We ran r2SCAN on Sn migration by the vacancy mechanism in Ru2Al3 (space group I4/mmm) (starting from Sn on Ru's site and a vacancy of Ru, whose lowest pair has Sn moved to Al's site) (remark: this method missed its lab check; an upper bound) and found that its extrinsic diffusion activation energy (fixed vacancy concentration) is 3.06 eV.